Computed values

Calculations on Ru₃Np₂Si in R-3m with DFT (r2SCAN) yield a formation energy from the elements of -0.58 eV/atom. Calculations on TiCrN₂ in R-3m with DFT (r2SCAN) yield a formation energy from the elements of -1.37 eV/atom. With r2SCAN+rVV10, we obtain for ScTe₃ in P2₁/m a formation energy from the elements of -0.80 eV/atom. Calculations on Nb₂Ta₂BaO₆ in P4/mmm with DFT (r2SCAN) yield a formation energy from the elements of -2.68 eV/atom. With r2SCAN+rVV10, we obtain for Cs₂GeO₂Se in P-1 a formation energy from the elements of -1.68 eV/atom. With DFT (r2SCAN), we obtain for YTa2N4 in Pnma a formation energy from the elements of -1.49 eV/atom. Calculations on Ba₃O in Cmme with DFT (r2SCAN) yield a formation energy from the elements of -1.38 eV/atom. With DFT (r2SCAN), we obtain for Mn₅B₃ in I4/mcm a formation energy from the elements of -0.31 eV/atom. With r2SCAN+rVV10, we obtain for NiAs-type nickel(II) telluride a formation energy from the elements of -0.17 eV/atom. Measurements on it find a formation enthalpy of -0.2 eV/atom (298 K). With DFT (r2SCAN), we obtain for HgMgSe₂ in I-42d a formation energy from the elements of -0.85 eV/atom. With DFT (r2SCAN), we obtain for scandium disilicate (Sc₂Si₂O₇) in P2₁/c a formation energy from the elements of -3.44 eV/atom. Calculations on Y₂Si in I4/mmm with DFT (r2SCAN) yield a formation energy from the elements of -0.61 eV/atom. With DFT (r2SCAN), we obtain for SnCoLa₄ in C2/m a formation energy from the elements of -0.37 eV/atom. Calculations on In₂Pu₆C in Fm-3m with DFT (r2SCAN) yield a formation energy from the elements of -0.44 eV/atom. With DFT (r2SCAN), we obtain for CoMn₃Si₄ in R3 a formation energy from the elements of -0.34 eV/atom. Calculations on low-cristobalite gallium phosphate with DFT (r2SCAN) yield a formation energy from the elements of -2.31 eV/atom. When GaPO4 (trigonal, P3121) is measured, the formation enthalpy is -1413 kJ/mol. Calculations on AlMg₃ in Pm-3m with DFT (r2SCAN) yield a formation energy from the elements of 0.01 eV/atom. Calculations on La3Ni2B2N3 in I4/mmm with DFT (r2SCAN) yield a formation energy from the elements of -1.15 eV/atom. Calculations on brannerite-type zinc metavanadate in C2/m with DFT (r2SCAN) yield a formation energy from the elements of -2.33 eV/atom. Calculations on HfTaAlC in P-6m2 with r2SCAN+rVV10 yield a formation energy from the elements of -0.70 eV/atom. With DFT (r2SCAN), we obtain for WSi in P4/nmm a formation energy from the elements of -0.23 eV/atom. With DFT (r2SCAN), we obtain for ZrZn2Sn in P4/mmm a formation energy from the elements of -0.35 eV/atom. With DFT (r2SCAN), we obtain for Ba₄Te₂I₃ in P-3m1 a formation energy from the elements of -1.97 eV/atom. With DFT (r2SCAN), we obtain for BaTe₂O₆ in Cmcm a formation energy from the elements of -1.68 eV/atom.